According to GGA-PBEsol, Ag5Ga4 (I4/mmm) has a formation energy of -0.02 eV per atom.
At the r²SCAN level, Sc$_2$CdCs$_4$Cl$_{12}$ (R$\bar{3}$m) (remark: doubtful) shows a hole mass (harmonic mean over directions) of 1.869 m_e.
According to MACE-MPA-0 (machine-learned potential), Hg$_2$TlCsSb$_2$ (P$\bar{3}$m1) has a lowest optical phonon at the zone centre (negative if imaginary) of 24.12 cm⁻¹.
At the GGA-PBEsol level, CuSe (C2/m) shows a density of states within about 0.2 eV of the Fermi level of 0.414 states/eV per atom and a mean Fermi velocity of 5.437 10⁵ m/s.
According to OFR2, Co$_2$Au$_9$Mn (P4/mmm) has a density of states within about 0.4 eV of the Fermi level of 0.710 states/eV per atom, a spin polarisation near the Fermi level of -63.80 % and a largest spin moment on one atom of 4.161 μB.
At the EAM (force field) level, Ti3Ag2Al (P4/mmm) shows a bulk modulus of 91 GPa.
At the HSE level, LiZrIrSn (F-43m) (remark: without LO-TO splitting) shows a highest zone-center phonon frequency of 387 cm⁻¹.
At the WC level, BaCsP (F$\bar{4}$3m) shows an onset of strong absorption (10 per μm) of 1.643 eV, a reflectance at 589 nm of 33.77 %, a refractive index at 589 nm of 3.301, an extinction coefficient at 589 nm of 1.198, a refractive index at 193 nm of 0.908 and an extinction coefficient at 193 nm of 1.201.